Formula, Space group, Case, Method, Remark, Highest Γ-point phonon frequency [1/cm]
FrLuSe2, R-3m, +1.6% biaxial strain in the (10-10) plane, GGA-PBEsol, without LO-TO splitting, 165
tetragonal AlGa2ZnBa, I-4m2, [001] axis strained uniaxially by +1%, PET-MAD-S 1.6 (machine-learned potential), without LO-TO splitting, 253
orthorhombic InSc4N5, Immm, -, r²SCAN, without LO-TO splitting, 636
cubic YSr3O, Pm-3m, -, r²SCAN, without LO-TO splitting, 177